Formula; Space group; Case; Method; Remark; Result; measured
freestanding (-111)-oriented monoclinic ZrO2 (P21/c) thin film with a thickness of 3 cation layers; -; with 4 × (O replaced by 2 F) on each face per 44 Å² cell; r²SCAN on r²SCAN+rVV10 geometries; not checked against measurements; "surface energy γ (mean of both faces, relative to the crystal and free HF and H2O at 0 K) -1.28 J m⁻²; relative energy ΔE with the bulk m-phase (P21/c) and isolated HF and H2O at 0 K as reference states -590.0 meV per cation; energy of the exchange reaction between the bare film and HF, evolving H2O, per O replaced by 2 F (negative if exothermic) -1.676 eV; absolute value of the vacuum-level discontinuity across the film 0.00 eV"; -
freestanding Hf0.5Zr0.5O2 membrane with (001) faces and 2 cation layers, derived from the polar oIII polymorph (Pca2_1); -; polar axis c, Hf and Zr in alternate planes, with 1 × (F⁻ added on the positive face and O replaced by F on the negative face) per 26 Å² cell; r²SCAN+rVV10; "not checked against measurements; it may have no barrier to the lower form; only metastable"; "surface energy γ (mean of both faces, relative to the crystal and free HF and H2O at 0 K) 1.14 J m⁻²; relative energy ΔE with the bulk m-phase (P21/c) and isolated HF and H2O at 0 K as reference states 976.0 meV per cation; relative energy (vs. this slab's lowest-energy structure found) 59 meV per cation; ΔE_vac (P+ surface minus P− surface) 0.03 eV"; -
unsupported ultrathin film of rutile-phase TiO2 (P42/mnm) consisting of 2 cation planes parallel to (101); -; bare; r²SCAN on r²SCAN+rVV10 geometries; not checked against measurements; "surface energy γ (mean of both faces) 1.10 J m⁻²; absolute value of the vacuum-level discontinuity across the film 0.00 eV"; -
freestanding HfO2 membrane with (110) faces and 8 cation layers, derived from the polar oIII polymorph (Pca2_1); -; polar axis c, with 3 × (O added as a peroxide) on each face per 36 Å² cell; PBEsol on r²SCAN+rVV10 geometries; not checked against measurements; "surface energy γ (mean of both faces, relative to the crystal and free O2 at 0 K) 2.11 J m⁻²; relative energy (references: bulk monoclinic P21/c and free O2, 0 K) 661.3 meV per cation; energy of the parent bulk crystal relative to the bulk monoclinic (P21/c) phase 60.0 meV per cation; peroxide formation energy per added O, referenced to the clean slab and O2 (negative = exothermic) 0.326 eV; absolute value of the vacuum-level discontinuity across the film 0.40 eV"; -
cubic ruthenium monosilicide; Pm-3m; (210) slab, outer planes as cut: Si/Ru/Si/Ru at depths of 0.0/0.7/1.3/2.0 Å; r²SCAN+rVV10//rev-vdW-DF2; not checked against measurements; surface energy γ (at mid-range chemical potentials) 2.55 J m⁻²; -
hexagonal vanadium disilicide; P6222; (10-13) slab, outer planes as cut: V2/Si/Si2/V at depths of 0.0/0.3/0.6/0.9 Å; RPBE//rev-vdW-DF2; not checked against measurements; surface energy γ (at mid-range chemical potentials) 2.47 J m⁻²; -
cubic ruthenium aluminide; Pm-3m; (111) slab, outer planes as cut: Ru/Al/Ru/Al at depths of 0.0/0.9/1.7/2.6 Å; rev-vdW-DF2; not checked against measurements; "surface energy γ (at mid-range chemical potentials) 3.55 J m⁻²; surface energy γ (Al-poor limit) 3.45 J m⁻²; surface energy γ (Al-rich limit) 3.66 J m⁻²"; -
6-cation-layer free-standing (10-10) slab of hexagonal wurtzite AlN (P63mc); -; in-plane lattice relaxed, with areas as cut, bare; LDA on r²SCAN+rVV10 geometries; not checked against measurements; "surface energy γ (mean of both faces) 2.46 J m⁻²; E − E_bulk(wurtzite, P63mc) 394.3 meV per cation; absolute value of the vacuum-level discontinuity across the film 0.00 eV"; -
tetragonal zirconium trialuminide; I4/mmm; (110) slab, outer planes as cut: Al2Zr2/Al4/Al2Zr2/Al4 at depths of 0.0/1.4/2.8/4.3 Å, axes: 4.0 × 4.0 × 17.3 Å; r²SCAN+rVV10//rev-vdW-DF2; not checked against measurements; surface energy γ (at mid-range chemical potentials) 2.34 J m⁻²; -
cubic nickel monoaluminide; Pm-3m; (4 3 -1) face, unreconstructed, vicinal to (110); LDA on rescaled PBEsol geometries; not checked against measurements; surface energy γ 2.11 J m⁻²; -
6-cation-layer free-standing (0001) slab of hexagonal wurtzite ZnO (P63mc); -; 2×2 cell, with 2 × (Cl⁻ added on the positive face and H⁺ added on the negative face) per 36 Å² cell; r²SCAN on r²SCAN+rVV10 geometries; not checked against measurements; "surface energy γ (mean of both faces, relative to the crystal and free HCl at 0 K) 0.15 J m⁻²; E_rel (refs. bulk P63mc WZ and free HCl, 0 K) 27.7 meV per cation"; -
unsupported ultrathin film of rutile-phase SnO2 (P42/mnm) consisting of 4 cation planes parallel to (110); -; at -2% biaxial strain, bare; r²SCAN+rVV10; not checked against measurements; "surface energy γ (mean of both faces, relative to the equally strained crystal) 1.50 J m⁻²; energy relative to the bulk rutile (P42/mnm) phase without strain 537.7 meV per cation; energy of the equally strained crystal that it was cut from relative to the bulk rutile (P42/mnm) phase without strain 53.5 meV per cation; absolute value of the vacuum-level discontinuity across the film 0.01 eV"; -
cubic molybdenum; Im-3m; (301) slab, unreconstructed, vicinal to (100); DFT-PBEsol; not checked against measurements; surface energy γ 3.49 J m⁻²; Mo (Im-3m): mean surface energy = 1.96 J/m² (solid at melting point)
tetragonal pentamolybdenum trisilicide; I4/mcm; (101) slab, outer planes as cut: Mo/Mo/Si/Mo at depths of 0.0/0.7/1.1/1.3 Å, axes: 9.7 × 9.7 × 4.9 Å; r²SCAN+rVV10//rev-vdW-DF2; not checked against measurements; surface energy γ (at mid-range chemical potentials) 3.02 J m⁻²; -
cubic rhodium metal; Fm-3m; (223) slab, unreconstructed, vicinal to (111); LDA on rescaled PBEsol geometries; not checked against measurements; surface energy γ 2.90 J m⁻²; -
orthorhombic Rh2Si; Pnma; (110) slab, outer planes as cut: Rh/Rh/Si/Si at depths of 0.0/0.4/0.6/0.8 Å, axes: 5.5 × 3.9 × 7.4 Å; RPBE//rev-vdW-DF2; not checked against measurements; surface energy γ 1.83 J m⁻²; -
orthorhombic hafnium monosilicide; Pnma; (100) slab, outer planes as cut: Hf/Hf/Si/Si at depths of 0.0/1.0/1.9/2.5 Å, axes: 6.9 × 3.8 × 5.2 Å; optB88-vdW//rev-vdW-DF2; not checked against measurements; surface energy γ (at mid-range chemical potentials) 3.17 J m⁻²; -
a free-standing (01-11) film of 6 cation layers cut from hexagonal (P-3m1) La2O3; -; indexed on a 3.9 × 3.9 × 6.1 Å cell, 2×1 cell, with 3 × (O replaced by NH) on each face per 55 Å² cell; one-shot HSE06 on r²SCAN+rVV10 orbitals and geometries; not checked against measurements; "surface energy γ (mean of both faces, relative to the crystal and free NH3 and H2O at 0 K) 1.98 J m⁻²; energy relative to the bulk hexagonal (P-3m1) phase and free NH3 and H2O at 0 K 563.7 meV per cation; substitution energy relative to the clean slab, per O replaced by NH, with NH3 as reactant and H2O as by-product (negative if exothermic) 1.488 eV"; -
cubic platinum dialuminide; Fm-3m; (221) slab, outer planes as cut: Pt/Al2/Pt/Al2 at depths of 0.0/0.5/1.0/1.5 Å; rev-vdW-DF2; not checked against measurements; "surface energy γ (at mid-range chemical potentials) 1.71 J m⁻²; surface energy γ (Al-poor limit) 1.65 J m⁻²; surface energy γ (Al-rich limit) 1.76 J m⁻²"; -
free-standing (100) film of 7 cation layers cut from body-centred tetragonal (P42/mnm) GaN; -; indexed on a 5.5 × 5.5 × 3.2 Å cell, bare; r²SCAN on r²SCAN+rVV10 geometries; not checked against measurements; "surface energy γ (mean of both faces) 1.30 J m⁻²; E − E_bulk(wurtzite, P63mc) 314.3 meV per cation; energy of the crystal that it was cut from relative to the bulk wurtzite (P63mc) phase 112.8 meV per cation; absolute value of the vacuum-level discontinuity across the film 0.00 eV"; -